DFT results

A substitutional strontium impurity at the lanthanum site in hexagonal ordered Cs0.5Rb0.5LaO2 (P-6m2) (1 in every 8 substituted) was studied in HSE06, where its calculated widest gap in the density of states around EF equals 3.994 eV, its calculated energy gap between occupied and unoccupied states equals 0.000 eV, its cell spin magnetic moment equals 1 μB and its highest spin moment of any atom equals 0.147 μB.

monoclinic ordered Hf0.6Ti0.4SSe (Cm) was studied in r²SCAN (remark: doubtful: it includes the strain energy of another functional's geometry), where its formation energy from the elements equals -1.56 eV/atom.

Within vdW-DF-C09, Li2TlCl3 (Immm) is found to have a hole eff. mass (directional harmonic avg.) of 0.785 m₀, an isotropic shear modulus μ (Hill approximation) of 14.48 GPa, a polycrystalline Young's modulus (Hill) of 37.23 GPa, a ν (Hill average) of 0.286 and a longitudinal sound velocity vl (polycrystalline) of 3.455 km s⁻¹.

A (100) slab of tetragonal CsCdAs (cesium cadmium arsenide) (P4/nmm) (film thickness 13.8 Å) was studied in HISS, where its VBM depth below vacuum equals 3.25 eV.

tetragonal Y4ZnAl3 intermetallic (P4/mmm) was studied in r²SCAN+SOC, where its atomic volume equals 23.2 Å³/atom.

The (001) surface of CoGeO3 (C2/c) (7.4 Å film) was studied in r²SCAN, where its highest spin moment of any atom equals 2.628 μB.

A substitutional cadmium impurity at the titanium site in cubic Ti3Pt intermetallic (Pm-3n) (1 in every 24 substituted) was studied in HSE06, where its substitution energy equals 0.95 eV.

A substitutional zirconium impurity at the yttrium site in tetragonal YAl6 intermetallic (P4/nbm) (1 in every 4 substituted) was studied in HSE06, where its substitution energy equals 0.91 eV.

tetragonal Sr2SnSb2 (strontium tin antimonide) (P4/mbm) was studied in PBEsol, where its atomic volume equals 31.4 Å³/atom.

Within r²SCAN+rVV10, a sheet of NiC4N2H8O4 (C2/m) (2 layers) is found to have a magnetic moment of 0.11 μB/atom.

Within HSE06, a neutral selenium-site vacancy in a sheet of BSe (supercell size: 36 atoms) is found to have a calculated widest gap in the density of states around EF of 1.044 eV and a calculated energy gap between occupied and unoccupied states of 0.975 eV.

Within HSE06, Ca4Bi4O8IBr2Cl (P1) (remark: doubtful: the cell and its end members may not have kept one structure) is found to have an E_mix (ref. Ca4Bi4O8IBr3 and Ca4Bi4O8ICl3, both Cm) of 1.342 meV per atom.

A neutral platinum-site vacancy (site 2 of 4) in tetragonal Hf2Pt9Ga intermetallic (P4/mmm) (relative to the pure elements, supercell of 24 atoms) was studied in r²SCAN, where its E_f equals 2.07 eV.

Within HSE06, a substitutional silicon impurity at the oxygen site (next to 1 Mg and 2 Mo) in wolframite-type MgMoO4 (P2/c) (1 in every 16 substituted) is found to have a lattice parameter a of 4.868 angstrom, a lattice parameter b of 5.823 angstrom, a c-axis length of 5.285 angstrom, a mean distance between the dopant and its 3 nearest neighbours of 1.639 angstrom and a relative variation of the volume per atom of 12.71 %.

Within r²SCAN, rhombohedral InNiO3 (indium nickel oxide) (R3c) is found to have an atomic volume of 10.5 Å³/atom.

Within r²SCAN+rVV10+SOC, monoclinic Pt2Te (platinum telluride) (C2/m) is found to have an electronic density of states near the Fermi level (within about 0.4 eV) of 0.449 states/eV per atom.

monoclinic Mo2Pt4Ni3 intermetallic (C2/m) was studied in MACE-MPA-0 (machine-learned potential), where its elastic-constant Debye temperature TD equals 368.2 K.

monoclinic La2C2O (C2/c) was studied in PBEsol, where its elastic-constant Debye temperature TD equals 280.0 K.

Hg substituting for Al in MgAg6Al (P4/mmm) (1 in 4) was studied in r²SCAN, where its electronic density of states near the Fermi level (within about 0.4 eV) equals 0.274 states/eV per atom.

rhombohedral SiBiTe3 (R-3) was studied in PET-OMAD-S+D3(BJ) (machine-learned potential), where its elastic tensor component C44 equals 26.83 GPa and its ν (Hill average) equals 0.282.

Within PET-OMat-S (machine-learned potential), rhombohedral RbK2TiCl6 (rubidium potassium titanium chloride) (R-3) is found to have a B0 of 16 GPa.

Neutral aluminum on the nickel site (site 2 of 3) in monoclinic CoPtNi3Al3 intermetallic (Pm) (relative to the pure elements, supercell of 24 atoms) was studied in PET-OMat-S (machine-learned potential), where its E_f equals 0.27 eV.

Within LDA, a (001) slab of orthorhombic BaSnS3 (barium tin sulfide) (Pnma) (film thickness 14.5 Å) is found to have a VBM depth below vacuum of 4.61 eV.

Within LAK, Ba2RhAgN (P4/mmm) is found to have an electronic density of states near the Fermi level (within about 0.4 eV) of 0.422 states/eV per atom.